Co3WP6O24 [P1, No. 1] by r2SCAN+U -> degree of spin polarization of the current -100 %
PuNi2Rb2S4 [C2/m, No. 12] by DFT-r2SCAN -> degree of spin polarization of the current 100 %
PbEu2S3 [P-3m1] by r2SCAN+rVV10 -> degree of spin polarization of the current 100 %
TiCe3K3S8 [R-3m, No. 166] by r2SCAN+rVV10 -> degree of spin polarization of the current 100 %
PuCe3K3Se8 [R-3m, No. 166] by r2SCAN+rVV10 -> degree of spin polarization of the current 100 %
BaEuMnS3 [Cmcm] by r2SCAN+rVV10 -> degree of spin polarization of the current 100 %
Cu3OF5 [P21, No. 4] by DFT-r2SCAN -> degree of spin polarization of the current -98 %
Np3S6H [Cmc21, No. 36] by DFT-r2SCAN -> degree of spin polarization of the current 100 %
Pu3CrK3S8 [R-3m, No. 166] by r2SCAN+rVV10 -> degree of spin polarization of the current 100 %
K3PaPu2Se6 [C2/m] by r2SCAN+rVV10 -> degree of spin polarization of the current 100 %
Cu2AsF6 [C2/c, No. 15] by r2SCAN+U+rVV10 -> degree of spin polarization of the current -100 %
Mn2AcSr3O8 [Amm2, No. 38] by r2SCAN+U -> degree of spin polarization of the current 100 %